compound  theory  remark  free energy of adsorption with harmonic vibrational contributions at 200 °C and 10 Pa [eV]  free energy of adsorption with harmonic vibrational contributions at 300 °C and 10 Pa [eV]  free energy of adsorption with harmonic vibrational contributions at 400 °C and 10 Pa [eV]
C6H6 adsorbed on Mo(321)  rev-vdW-DF2  this method missed its lab check on binding energies  -1.29  -1.03  -0.77